First-principles data

Calculations on a scandium-on-carbon substitution in zinc blende SiC (charge +1, Sc relaxed off the site, like an interstitial beside a vacancy, no free-carrier scattering, 1e20 defects/cm³) with r2SCAN + T-matrix and Boltzmann transport (remark: this method missed its lab check on dopants that give free carriers; the defect's scattering is probably a little low; may not be converged in the phonon mesh) yield a lattice thermal conductivity at 200 K of 288 W/(m K), a lattice thermal conductivity at 400 K of 154 W/(m K) and a lattice thermal conductivity at 600 K of 111 W/(m K).
Calculations on substitutional antimony in cubic diamond (C) (charge +1, no free-carrier scattering, 1e20 defects/cm³) with HSE06 (partly with r2SCAN force constants) + T-matrix and Boltzmann transport (remark: the same calculation in r2SCAN missed its lab check on dopants that give free carriers; from a small supercell, whose images affect the defect strongly) yield a lattice thermal conductivity at 200 K of 681 W/(m K), a lattice thermal conductivity at 400 K of 476 W/(m K) and a lattice thermal conductivity at 600 K of 437 W/(m K).